## gas-phase reaction W(CO)5(thf) → W(CO)5 + THF, thf: tetrahydrofuran
a collision-limit estimate on PBE0-D3(BJ) results
remark: not checked against measurements
upper bound on log10(k∞/s⁻¹) at 200 °C: 5.6
upper bound on log10(k∞/s⁻¹) at 300 °C: 7.9
upper bound on log10(k∞/s⁻¹) at 400 °C: 9.5

## amorphous SiO₂ with an amorphous HfO₂ overlayer, Si atom (bonded to 4 O at 1.60 to 1.64 Å; 7.4 Å from the defect's centre; 1.5 Å into the amorphous SiO2 from the interface) at interstitial H (charge +1; 5.7 Å into the amorphous SiO2 from the interface) in a stack
r²SCAN ΔSCF on HSE06 geometries results
remark: atoms' shifts narrowly missed their lab check; one small model of the interface; the frozen core made Si's shifts 12% too large in test molecules
Si 2p binding energy shift with respect to the same atom without the defect: 0.26 eV